- TiZr2MoN4 (P3m1), on the lattice of TiNb2MoN4: DFT-r2SCAN total magnetic moment per atom 0.2 Bohr magnetons per atom
- Sr2FeNbO6 (strontium iron niobate) (Fm-3m): WC (remark: not the ground state; doubtful: the run may have ended in a false, metastable or unconverged electronic or spin state) total magnetic moment per atom 0.2 Bohr magnetons per atom
- 1T-vanadium disulfide (P-3m1): optB88-vdW total magnetic moment per atom 0.2 Bohr magnetons per atom
- Ni2PdO4 (Cmmm): HSE12s (remark: not the ground state) total magnetic moment per atom 0.6 Bohr magnetons per atom